DFT results

film of Se(10-10) [P3$_1$21] on SrMg$_2$As$_2$(0001) [P-3m1] by r2SCAN+rVV10 with HSE06 band edges → barrier height for holes going from Se to SrMg$_2$As$_2$ -0.84 eV, barrier height for electrons going from SrMg$_2$As$_2$ to Se -1.12 eV
film of BAs(110) [F-43m] on Ag$_2$O(110) [Pn-3m] by r2SCAN+rVV10 with HSE06 band edges → barrier height for holes going from BAs to Ag$_2$O 0.60 eV, barrier height for electrons going from Ag$_2$O to BAs 1.33 eV
film of Bi$_{12}$GeO$_{20}$(100) [I23] on SrIn$_2$O$_4$(001) [Pnma] by r2SCAN+rVV10 with HSE06 band edges → barrier height for holes going from Bi$_{12}$GeO$_{20}$ to SrIn$_2$O$_4$ 0.47 eV
film of Ba$_2$ZnAs$_2$(110) [Ibam] on Sr$_3$Sn$_2$O$_7$(100) [Cmcm] by r2SCAN+rVV10 with HSE06 band edges → barrier height for holes going from Ba$_2$ZnAs$_2$ to Sr$_3$Sn$_2$O$_7$ 3.44 eV, barrier height for electrons going from Sr$_3$Sn$_2$O$_7$ to Ba$_2$ZnAs$_2$ 0.42 eV
P-4m2 Si3Ge(112) [diamond structure (110)] on F-43m BeTe(110) by DFT-HSE06 (remark: not checked against measurements) → barrier height for holes going from Si$_3$Ge to BeTe 0.46 eV, barrier height for electrons going from BeTe to Si$_3$Ge -1.08 eV
film of HgCdTe$_2$(100) [P-4m2] [zincblende (110)] on Ag$_2$BaSnS$_4$(001) [I222] by r2SCAN+rVV10 with HSE06 band edges → barrier height for holes going from HgCdTe$_2$ to Ag$_2$BaSnS$_4$ -0.06 eV, barrier height for electrons going from Ag$_2$BaSnS$_4$ to HgCdTe$_2$ -0.95 eV
film of KCuO$_2$(110) [Cmcm] on B$_6$P(01-12) [R-3m] by r2SCAN+rVV10 with HSE06 band edges → barrier height for holes going from KCuO$_2$ to B$_6$P -2.06 eV, barrier height for electrons going from B$_6$P to KCuO$_2$ -2.32 eV
I-4 InPS4(100) on R-3c Ba3W2O9(11-20) by r2SCAN+rVV10 with HSE06 band edges → barrier height for holes going from InPS$_4$ to Ba$_3$W$_2$O$_9$ -1.40 eV, barrier height for electrons going from Ba$_3$W$_2$O$_9$ to InPS$_4$ -2.86 eV
film of AgInTe$_2$(001) [I-42d] on CdTe(100) [F-43m], coincidence cell 2 by DFT-HSE06 (remark: not checked against measurements) → barrier height for holes going from AgInTe$_2$ to CdTe 0.39 eV, barrier height for electrons going from CdTe to AgInTe$_2$ -0.10 eV
Fm-3m SrF2(110) on Pm-3m CsBr(110) by r2SCAN+rVV10 with HSE06 band edges → barrier height for holes going from SrF$_2$ to CsBr -3.18 eV, barrier height for electrons going from CsBr to SrF$_2$ 0.33 eV
film of PbF$_2$(110) [Fm-3m] on Li$_3$NbO$_4$(110) [I-43m] by r2SCAN+rVV10 with HSE06 band edges → barrier height for holes going from PbF$_2$ to Li$_3$NbO$_4$ -0.38 eV
film of WSe$_2$(0001) [P6$_3$/mmc] on InI(010) [Cmcm] by r2SCAN+rVV10 with HSE06 band edges → barrier height for holes going from WSe$_2$ to InI -0.38 eV, barrier height for electrons going from InI to WSe$_2$ -0.38 eV
film of CdCN$_2$(11-20) [R-3m] on PtS$_2$(0001) [P-3m1] by r2SCAN+rVV10 with HSE06 band edges → barrier height for holes going from CdCN$_2$ to PtS$_2$ 0.36 eV, barrier height for electrons going from PtS$_2$ to CdCN$_2$ 2.76 eV
film of BaO$_2$(001) [I4/mmm] on KSmS$_2$(10-14) [R-3m] by r2SCAN+rVV10 with HSE06 band edges (remark: 4f levels left out) → barrier height for holes going from BaO$_2$ to KSmS$_2$ -0.78 eV, barrier height for electrons going from KSmS$_2$ to BaO$_2$ -0.02 eV
F-43m GaAs(110) on P31c Si3N4(10-10) by r2SCAN+rVV10 with HSE06 band edges → barrier height for holes going from GaAs to Si$_3$N$_4$ 1.89 eV, barrier height for electrons going from Si$_3$N$_4$ to GaAs -2.95 eV
film of GaN(10-10) [P6$_3$mc] on Cu$_2$HgSiSe$_4$(110) [Pmn2$_1$] by r2SCAN+rVV10 with HSE06 band edges → barrier height for holes going from GaN to Cu$_2$HgSiSe$_4$ -0.95 eV, barrier height for electrons going from Cu$_2$HgSiSe$_4$ to GaN 1.21 eV
F-43m InP(110) on I-42d AgInS2(110), fit 2 by r2SCAN+rVV10 with dielectric-dependent hybrid r2SCAN band edges (remark: not checked against measurements) → barrier height for holes going from InP to AgInS$_2$ 0.54 eV, barrier height for electrons going from AgInS$_2$ to InP 0.32 eV
I-42d CdGeAs2(110) on I-42d AgGaSe2(110) by DFT-HSE06 (remark: not checked against measurements) → barrier height for holes going from CdGeAs$_2$ to AgGaSe$_2$ 0.65 eV, barrier height for electrons going from AgGaSe$_2$ to CdGeAs$_2$ -0.29 eV
film of ZrGeO$_4$(112) [I4$_1$/a] on V$_2$O$_5$(001) [P2$_1$/m] by r2SCAN+rVV10 with HSE06 band edges → barrier height for holes going from ZrGeO$_4$ to V$_2$O$_5$ 1.26 eV, barrier height for electrons going from V$_2$O$_5$ to ZrGeO$_4$ 4.25 eV
film of AlAs(111)A [F-43m] on Ag$_2$BaGeS$_4$(100) [I-42m] by r2SCAN+rVV10 with HSE06 band edges → barrier height for holes going from AlAs to Ag$_2$BaGeS$_4$ -0.08 eV, barrier height for electrons going from Ag$_2$BaGeS$_4$ to AlAs 0.28 eV
film of 4H SiC(10-10) on TiO$_2$(110) [P4$_2$/mnm] by r2SCAN+rVV10 with HSE06 band edges → barrier height for holes going from SiC to TiO$_2$ 2.16 eV, barrier height for electrons going from TiO$_2$ to SiC 1.92 eV
Fdd2 PtF4(010) on P21/c ZrO2(110) by r2SCAN+rVV10 with HSE06 band edges → barrier height for holes going from PtF$_4$ to ZrO$_2$ -1.04 eV, barrier height for electrons going from ZrO$_2$ to PtF$_4$ -2.94 eV
film of NbO$_2$(100) [I4$_1$/a] on ZrCl$_2$(0001) [R3m] by r2SCAN+rVV10 with HSE06 band edges → barrier height for holes going from NbO$_2$ to ZrCl$_2$ -0.57 eV, barrier height for electrons going from ZrCl$_2$ to NbO$_2$ -0.42 eV
F-43m CdS(110) on P4/nmm LaSF(001) by r2SCAN+rVV10 with HSE06 band edges → barrier height for holes going from CdS to LaSF 0.59 eV, barrier height for electrons going from LaSF to CdS 0.35 eV